Simulation summary

Task: estimate the PET-OMat-S (machine-learned potential) result for La$_{2}$VWN$_{4}$ [Pmma] (2/2 SL).
Answer: bulk modulus 168 GPa

Task: estimate the PET-OMat-S (machine-learned potential) result for IrCoGe [P4/nmm].
Answer: bulk modulus 211 GPa